| Formula | Symmetry | Case | Theory | Remark | Result | measured |
|---|---|---|---|---|---|---|
| C15 Cr2Nb | - | Au substituting for Nb (Au_Nb), substituted fraction x = 1/8 | DFT-PBEsol | - | substitutional energy 0.58 eV | - |
| ThNF | R-3m | (10-10)-oriented surface, 3.4-Å-thick slab | DFT-r2SCAN | - | average nearest-neighbor distance 2.287 angstrom; separation of the film's two opposite outermost atomic planes 2.573 angstrom; minimum nearest-neighbour distance 2.082 angstrom | - |
| V5Ir | Cmmm | (100) surface, 8.5 Å film | PET-OMat-S (machine-learned potential) | - | surface energy σ 2.77 J m-2 | - |
| 6H-ZnS | - | - | DFT-HSE06 | - | calculated largest eigenvalue gap in the neighborhood of the Fermi level 3.326 eV; calculated energy separation between the highest filled and lowest empty states 3.326 eV | band gap 3.84 eV (6H) |
| SnZnPAs | I2_12_12_1 | - | PET-OMAD-S (machine-learned potential) | - | ΔHf -0.16 eV atom⁻¹ | - |
| Zr4AsN2S | P-6m2 | - | DFT-r2SCAN | - | cell parameter a 3.428 angstrom; c-axis length 12.11 angstrom; crystal density 6.737 g/cc; average nearest-neighbor distance 2.404 angstrom; minimum nearest-neighbour distance 2.302 angstrom | - |
| C11b AlCr2 | - | vanadium substituting for Al, substituted fraction x = 1/9 | DFT-HSE06 | - | N(E) within ~0.4 eV of EF 0.425 states/eV per atom | - |
| cubic pyrochlore Ta2Ca2O7 | - | Cu substituting for Ta (Cu_Ta), substituted fraction x = 1/8 | B3LYP | doubtful | calculated largest eigenvalue gap in the neighborhood of the Fermi level 2.379 eV; net μ_spin per cell 0.000 μ_B; maximum local spin moment 0.538 μ_B | - |